When Ru(PF2)(PF3)* → Ru(PF2)* + PF3* on Ru(0001) is calculated with harmonic transition-state theory on r2SCAN+rVV10//rev-vdW-DF2 (remark: the same calculation in rev-vdW-DF2 missed its lab check on barriers), the log10(kf/s⁻¹) at 200 °C is 8.3, the log10(kf/s⁻¹) at 300 °C is 9.1, the log10(kf/s⁻¹) at 400 °C is 9.7 and the log10(k_rev/s⁻¹) at 300 °C, per site at unit coverages is 9.8.
We ran harmonic transition-state theory on r2SCAN+rVV10//rev-vdW-DF2 on the surface reaction NH2N_ads → NH2_ads + N_ads on single-crystal Mo(111) (remark: the same calculation in rev-vdW-DF2 missed its lab check on barriers) and found that its log10(kf/s⁻¹) at 200 °C is 10.1, its log10(kf/s⁻¹) at 300 °C is 10.7 and its log10(kf/s⁻¹) at 400 °C is 11.1.